[PET-OMat-S (machine-learned potential)] AuCu5Sn6 (space group C2/m), +3% biaxial strain in the (010) plane: energy relative to the unstrained structure = 9.622 meV atom⁻¹, half-trace of the in-plane stress tensor (compression negative) = 2.049 GPa